When RuO(dmpd) adsorbed on Ru(0001) (dmpd: 2,4-dimethylpentadienyl) is calculated with RPBE//rev-vdW-DF2 (remark: the same calculation in rev-vdW-DF2 missed its lab check), the E_form using solid Ru and CH₄, H₂O and H₂ gases as references is 8.45 eV.

We ran DFT-r2SCAN on a peroxide-type STH defect (q = +2) in a-InGaZnO₄ (low density, 4.75 g cm⁻³) (mean of sites at the valence band edge, Fermi level at the conduction band edge, with respect to the perfect film) (remark: a learned potential made the glass; not checked against measurements, and a related check on crystals missed) and found that its formation energy at charge +2 is 3.48 eV.

We ran r²SCAN+rVV10//rev-vdW-DF2 on SiI₃_ads on molybdenum (321) (remark: the same calculation in rev-vdW-DF2 missed its lab check; some starts fell apart, so it may be short-lived) and found that its formation energy (gas-phase references: HI, SiH₄, H₂) is -5.09 eV.

When Ti(N(CH3)2)2Cp adsorbed on N/Ti-terminated TiN(100) is calculated with rev-vdW-DF2 (remark: this method missed its lab check), the E_form using solid Ti and CH₄, NH₃ and H₂ gases as references is 5.62 eV.